Crystal; Case; Method; Result
gaseous HfCp2Cl2; -; PBE0-D3(BJ); "shortest Hf-C distance (centre to ligand) 2.479 Å; longest Hf-C distance (centre to ligand) 2.52 Å; Hf-Cl distance (centre to ligand) 2.399 Å; intrinsic atomic orbital charge on the central Hf 1.23 e; Bader charge on the central Hf 2.26 e"
gaseous HfCp(NMe2)⁺; doublet, rearranged, cation of: (cyclopentadienyl)(dimethylamido)hafnium; ωB97X-D3(BJ); "shortest Hf-C distance 2.431 Å; Hf-N distance 1.954 Å"